Computed values

Hf2S (P63/mmc), (10-10) slab, 5.9 Å thick by DFT (PBE) => mean distance to the nearest neighbour 2.537 Å, distance between the film's outermost nuclei 4.473 Å, shortest distance between two atoms 2.504 Å
C54 TiGe2 (Fddd), (010) surface, 6.5 Å film by DFT (PBE) => mean distance to the nearest neighbour 2.622 Å, distance between the film's outermost nuclei 5.505 Å, shortest distance between two atoms 2.557 Å
NbS2Se2W (Cm), sheet, 2-layer slab by PBE+D3(BJ) => mean distance to the nearest neighbour 2.462 Å, height between the outermost atoms 9.342 Å, mean spacing of the layers 6.054 Å
CSi3 (Pmn21), (1 0 0) slab, 6.7 Å thick by DFT (PBEsol) => mean distance to the nearest neighbour 1.846 Å, distance between the film's outermost nuclei 5.097 Å, shortest distance between two atoms 1.775 Å
Mo4W3 (C2/m), (0 0 1) slab, 10.5 Å thick by DFT (PBE) => mean distance to the nearest neighbour 2.634 Å, distance between the film's outermost nuclei 9.333 Å, shortest distance between two atoms 2.574 Å
tetragonal Si2W, (0 0 1) slab, 7.8 Å thick by DFT (PBEsol) => mean distance to the nearest neighbour 2.547 Å, distance between the film's outermost nuclei 6.357 Å, shortest distance between two atoms 2.543 Å
AlAsGaN (P3m1), (11-20) slab, 5.3 Å thick by DFT (PBEsol) => mean distance to the nearest neighbour 2.003 Å, distance between the film's outermost nuclei 4.538 Å, shortest distance between two atoms 1.810 Å
CoCuNi (Imm2), (0 1 0) slab, 5.4 Å thick by DFT (PBE) => mean distance to the nearest neighbour 2.474 Å, distance between the film's outermost nuclei 3.620 Å, shortest distance between two atoms 2.455 Å
In2PSb (P3m1), (11-20) surface, 4.3 Å film by DFT-LDA => mean distance to the nearest neighbour 2.539 Å, distance between the film's outermost nuclei 3.141 Å, shortest distance between two atoms 2.466 Å
ordered RuGe0.5Si0.5 (P21), (0 0 1) slab, 14.5 Å thick by DFT (PBE) => mean distance to the nearest neighbour 2.419 Å, distance between the film's outermost nuclei 13.58 Å, shortest distance between two atoms 2.344 Å
Cl4K2Mg (I4/mmm), (1 0 0) slab, 12.3 Å thick by DFT (PBEsol) => mean distance to the nearest neighbour 2.633 Å, distance between the film's outermost nuclei 10.37 Å, shortest distance between two atoms 2.410 Å
LaSb2Y (R-3m), (11-20) slab, 4.5 Å thick by DFT (PBE) => mean distance to the nearest neighbour 3.009 Å, distance between the film's outermost nuclei 2.489 Å, shortest distance between two atoms 2.977 Å
zinc-blende BiIn, (1 1 0) slab, 11.9 Å thick by DFT (PBEsol) => mean distance to the nearest neighbour 2.897 Å, distance between the film's outermost nuclei 10.07 Å, shortest distance between two atoms 2.878 Å
GeSb2Te4 (R-3m), (10-11) slab, 11.0 Å thick by DFT (PBEsol) => mean distance to the nearest neighbour 2.850 Å, distance between the film's outermost nuclei 11.20 Å, shortest distance between two atoms 2.690 Å
AgSb2Y (P4/nmm), (1 0 0) slab, 8.6 Å thick by DFT (PBEsol) => mean distance to the nearest neighbour 2.884 Å, distance between the film's outermost nuclei 7.044 Å, shortest distance between two atoms 2.684 Å
Si2V, (0001) film, approx. thickness 10 Å, Nb instead of the outermost V by DFT (PBEsol) (remark: doubtful) => mean distance to the nearest neighbour 2.493 Å, height between the outermost atoms 8.569 Å, distance from a replaced site to the nearest atom of the rest of the film 2.549 Å
nickeline (AsNi) (P63/mmc), (11-20) slab, 7.3 Å thick by DFT (PBE) => mean distance to the nearest neighbour 2.362 Å, distance between the film's outermost nuclei 5.604 Å, shortest distance between two atoms 2.318 Å
InAlPSb (R3m), (11-20) surface, 4.3 Å film by r2SCAN meta-GGA => mean distance to the nearest neighbour 2.433 Å, distance between the film's outermost nuclei 2.894 Å, shortest distance between two atoms 2.314 Å
SSeZr (P3m1), sheet, 2-layer slab by rev-vdW-DF2 => mean distance to the nearest neighbour 2.608 Å, height between the outermost atoms 9.062 Å, mean spacing of the layers 6.021 Å
hcp Rh, (10-11) slab, 10.4 Å thick by DFT (PBE) => mean distance to the nearest neighbour 2.663 Å, distance between the film's outermost nuclei 8.518 Å, shortest distance between two atoms 2.646 Å
As2In3P (P3m1), (11-20) slab, 4.3 Å thick by DFT (PBE) => mean distance to the nearest neighbour 2.574 Å, distance between the film's outermost nuclei 2.814 Å, shortest distance between two atoms 2.514 Å
PdPtSi4 (R-3m), (11-20) slab, 8.7 Å thick by DFT (PBE) => mean distance to the nearest neighbour 2.504 Å, distance between the film's outermost nuclei 6.549 Å, shortest distance between two atoms 2.458 Å
Cu3Au-type Pt3Zn, (1 1 1) slab, 4.5 Å thick by DFT (PBEsol) => mean distance to the nearest neighbour 2.693 Å, distance between the film's outermost nuclei 2.309 Å, shortest distance between two atoms 2.680 Å
BiCuInZr (P4/nmm), (1 0 0) slab, 6.3 Å thick by DFT (PBE) => mean distance to the nearest neighbour 2.865 Å, distance between the film's outermost nuclei 4.652 Å, shortest distance between two atoms 2.699 Å
AsGa, (1 1 0) slab, 12.1 Å thick by DFT (PBEsol) => mean distance to the nearest neighbour 2.450 Å, distance between the film's outermost nuclei 10.56 Å, shortest distance between two atoms 2.435 Å
TaAs (I41md), (100) surface, 6.9 Å film by r2SCAN meta-GGA => mean distance to the nearest neighbour 2.556 Å, distance between the film's outermost nuclei 5.572 Å, shortest distance between two atoms 2.447 Å
CdSSeZn (R3m), (11-20) slab, 4.0 Å thick by r2SCAN meta-GGA => mean distance to the nearest neighbour 2.377 Å, distance between the film's outermost nuclei 2.853 Å, shortest distance between two atoms 2.242 Å
InN5Sc2Y2 (C2/m), (1 0 0) slab, 18.8 Å thick by DFT-LDA => mean distance to the nearest neighbour 2.197 Å, distance between the film's outermost nuclei 17.53 Å, shortest distance between two atoms 1.988 Å
Au2O3 (Fdd2), (0 1 0) slab, 9.7 Å thick by DFT (PBE) => mean distance to the nearest neighbour 1.990 Å, distance between the film's outermost nuclei 8.500 Å, shortest distance between two atoms 1.962 Å
As2CoLi2Mn (P-4m2), (0 0 1) slab, 12.5 Å thick by DFT (PBE) (remark: doubtful) => mean distance to the nearest neighbour 2.500 Å, distance between the film's outermost nuclei 10.18 Å, shortest distance between two atoms 2.389 Å
N6Nb5Ta (P-62m), (10-10) slab, 13.3 Å thick by DFT (PBE) => mean distance to the nearest neighbour 2.184 Å, distance between the film's outermost nuclei 11.67 Å, shortest distance between two atoms 2.063 Å
ordered Ge0.5Si0.5O2 (P21), (0 0 1) slab, 14.3 Å thick by DFT (PBE) => mean distance to the nearest neighbour 1.667 Å, distance between the film's outermost nuclei 13.99 Å, shortest distance between two atoms 1.634 Å